Simulation summary

Task: estimate the r2SCAN+rVV10 result for the etch step *SnF + *O + HF(g) + H2O(g) → *SnF-F + *O-H + H2O(g) (HF splitting its H-F bond over SnF and O, with H2O as the proton's relay) on rutile SnO2(110) after surface fluorination to a terminal F coverage of 4.7/nm² and a bridging F coverage of 4.7/nm² (1.29 nm² surface cell) (remark: sensitive to the slab's thickness; the saddle covers only a later part of the step).
Answer: Sn-F distance at the transition state (a bond that the reaction forms) 3.66 Å, O-H distance at the transition state (a bond that the reaction forms, shorter of two) 0.99 Å, O-H distance at the transition state (a bond that the reaction forms, longer of two) 2.91 Å, F-H distance at the transition state (a bond that the reaction breaks) 1.93 Å, O-H distance at the transition state (a bond that the reaction breaks) 0.98 Å and lower bound on the transition state's imaginary frequency 131 cm-1

Task: estimate the r2SCAN+rVV10 result for the etch step (*Si)2SnF2 + HF(g) → (*Si)SnF3 + *SiH (HF breaking the Sn-Si back bond; once the site has reacted with 1 F2; Sn in place of the reacting Si atom) on Si(100)-(2×1), with one F on each dimer atom (1.18 nm² cell).
Answer: Sn-F distance at the transition state (a bond that the reaction forms) 2.06 Å, Si-H distance at the transition state (a bond that the reaction forms) 1.74 Å, F-H distance at the transition state (a bond that the reaction breaks) 1.25 Å, Sn-Si distance at the transition state (a bond that the reaction breaks) 3.03 Å and lower bound on the transition state's imaginary frequency 870 cm-1